Sc$_{2}$IrGa in P4/mmm / r²SCAN / main component V$_{zz}$ of the EFG tensor at Sc -3.54 ×10²¹ V/m² / scandium electric field gradient (EFG) asymmetry parameter 0.80 / Sc quadrupolar coupling constant C$_{Q}$ (absolute value) 18.8 MHz / highest Sc NQR frequency 3.76 MHz / main component V$_{zz}$ of the EFG tensor at Ga -1.03 ×10²¹ V/m² / gallium electric field gradient (EFG) asymmetry parameter 0.00
Tl$_{2}$ReF$_{7}$ in C2/c / r²SCAN / main component V$_{zz}$ of the EFG tensor at Tl 5.55 ×10²¹ V/m² / thallium electric field gradient (EFG) asymmetry parameter 0.77 / main component V$_{zz}$ of the EFG tensor at Re -23.5 ×10²¹ V/m² / rhenium electric field gradient (EFG) asymmetry parameter 0.39 / Re quadrupolar coupling constant C$_{Q}$ (absolute value) 1103 MHz / highest Re NQR frequency 322 MHz
Y$_{3}$RhSn$_{3}$Ge$_{2}$ in P-62m / r²SCAN / main component V$_{zz}$ of the EFG tensor at Y -1.52 ×10²¹ V/m² / yttrium electric field gradient (EFG) asymmetry parameter 0.28 / main component V$_{zz}$ of the EFG tensor at Rh 0.82 ×10²¹ V/m² / rhodium electric field gradient (EFG) asymmetry parameter 0.00 / main component V$_{zz}$ of the EFG tensor at Sn -15.4 ×10²¹ V/m² / tin electric field gradient (EFG) asymmetry parameter 0.01
CsPbHoCl$_{6}$ in P312 / r2SCAN+rVV10 / main component V$_{zz}$ of the EFG tensor at Cs -0.79 ×10²¹ V/m² / cesium electric field gradient (EFG) asymmetry parameter 0.00 / Cs quadrupolar coupling constant C$_{Q}$ (absolute value) 0.065 MHz / highest Cs NQR frequency 0.014 MHz / main component V$_{zz}$ of the EFG tensor at Pb 4.15 ×10²¹ V/m² / lead electric field gradient (EFG) asymmetry parameter 0.00
LiAgSnBr$_{4}$ in Imma / r2SCAN+rVV10 / main component V$_{zz}$ of the EFG tensor at Li -0.045 ×10²¹ V/m² / lithium electric field gradient (EFG) asymmetry parameter 0.52 / Li quadrupolar coupling constant C$_{Q}$ (absolute value) 0.044 MHz / highest Li NQR frequency 0.023 MHz / main component V$_{zz}$ of the EFG tensor at Ag 3.18 ×10²¹ V/m² / silver electric field gradient (EFG) asymmetry parameter 0.16
Cs$_{2}$KSbBr$_{6}$ in P2$_{1}$/c / r2SCAN+rVV10 / main component V$_{zz}$ of the EFG tensor at Cs -2.57 ×10²¹ V/m² / cesium electric field gradient (EFG) asymmetry parameter 0.94 / Cs quadrupolar coupling constant C$_{Q}$ (absolute value) 0.213 MHz / highest Cs NQR frequency 0.041 MHz / main component V$_{zz}$ of the EFG tensor at K -0.43 ×10²¹ V/m² / potassium electric field gradient (EFG) asymmetry parameter 0.47
Ca$_{2}$Ag$_{3}$ZnAl$_{4}$ in P-4m2 / r²SCAN / main component V$_{zz}$ of the EFG tensor at Ca 1.15 ×10²¹ V/m² / calcium electric field gradient (EFG) asymmetry parameter 0.13 / Ca quadrupolar coupling constant C$_{Q}$ (absolute value) 1.13 MHz / highest Ca NQR frequency 0.242 MHz / main component V$_{zz}$ of the EFG tensor at Zn -1.18 ×10²¹ V/m² / zinc electric field gradient (EFG) asymmetry parameter 0.00
TlPaBr$_{6}$ in R-3 / r2SCAN+rVV10 / main component V$_{zz}$ of the EFG tensor at Tl 1.75 ×10²¹ V/m² / thallium electric field gradient (EFG) asymmetry parameter 0.00 / main component V$_{zz}$ of the EFG tensor at Pa 0.82 ×10²¹ V/m² / protactinium electric field gradient (EFG) asymmetry parameter 0.00 / main component V$_{zz}$ of the EFG tensor at Br 9.51 ×10²¹ V/m² / bromine electric field gradient (EFG) asymmetry parameter 0.45
RbNa2Au3P2 in R-3m / r²SCAN / main component V$_{zz}$ of the EFG tensor at Rb -2.82 ×10²¹ V/m² / rubidium electric field gradient (EFG) asymmetry parameter 0.00 / Rb quadrupolar coupling constant C$_{Q}$ (absolute value) 9.09 MHz / highest Rb NQR frequency 4.55 MHz / main component V$_{zz}$ of the EFG tensor at Na -0.29 ×10²¹ V/m² / sodium electric field gradient (EFG) asymmetry parameter 0.00
Cs$_{2}$UB$_{2}$O$_{7}$ in C2/c / r²SCAN / main component V$_{zz}$ of the EFG tensor at B 2.95 ×10²¹ V/m² / boron electric field gradient (EFG) asymmetry parameter 0.34 / B quadrupolar coupling constant C$_{Q}$ (absolute value) 2.89 MHz / highest B NQR frequency 1.47 MHz
CrCu5Ga2 in P4/mmm / r²SCAN / main component V$_{zz}$ of the EFG tensor at Cr 1.26 ×10²¹ V/m² / chromium electric field gradient (EFG) asymmetry parameter 0.72 / Cr quadrupolar coupling constant C$_{Q}$ (absolute value) 4.58 MHz / highest Cr NQR frequency 2.48 MHz
Ce$_{2}$Ni$_{3}$ZnSi$_{4}$ in P-4m2 / r²SCAN / main component V$_{zz}$ of the EFG tensor at Zn -2.32 ×10²¹ V/m² / zinc electric field gradient (EFG) asymmetry parameter 0.01 / Zn quadrupolar coupling constant C$_{Q}$ (absolute value) 6.86 MHz / highest Zn NQR frequency 2.06 MHz
Rb$_{2}$CaSi$_{4}$O$_{10}$ in P-1 / r²SCAN / main component V$_{zz}$ of the EFG tensor at Ca -2.42 ×10²¹ V/m² / calcium electric field gradient (EFG) asymmetry parameter 0.83 / Ca quadrupolar coupling constant C$_{Q}$ (absolute value) 2.39 MHz / highest Ca NQR frequency 0.473 MHz
CuMn$_{2}$Se$_{2}$S$_{2}$ in F-43m / r²SCAN / main component V$_{zz}$ of the EFG tensor at Mn 0.02 ×10²¹ V/m² / main component V$_{zz}$ of the EFG tensor at Se -1.12 ×10²¹ V/m² / selenium electric field gradient (EFG) asymmetry parameter 0.00 / main component V$_{zz}$ of the EFG tensor at S 1.93 ×10²¹ V/m² / sulfur electric field gradient (EFG) asymmetry parameter 0.00 / S quadrupolar coupling constant C$_{Q}$ (absolute value) 3.24 MHz
Ca2Rh4Sb3As in P-4m2 / r²SCAN / main component V$_{zz}$ of the EFG tensor at Ca 0.69 ×10²¹ V/m² / calcium electric field gradient (EFG) asymmetry parameter 0.56 / Ca quadrupolar coupling constant C$_{Q}$ (absolute value) 0.677 MHz / highest Ca NQR frequency 0.140 MHz / main component V$_{zz}$ of the EFG tensor at As -9.81 ×10²¹ V/m² / arsenic electric field gradient (EFG) asymmetry parameter 0.00
BaLaAl$_{2}$Ge$_{2}$ in P-3m1 / r²SCAN / main component V$_{zz}$ of the EFG tensor at Ba -1.99 ×10²¹ V/m² / barium electric field gradient (EFG) asymmetry parameter 0.00 / Ba quadrupolar coupling constant C$_{Q}$ (absolute value) 11.4 MHz / highest Ba NQR frequency 5.68 MHz / main component V$_{zz}$ of the EFG tensor at La 4.94 ×10²¹ V/m² / lanthanum electric field gradient (EFG) asymmetry parameter 0.00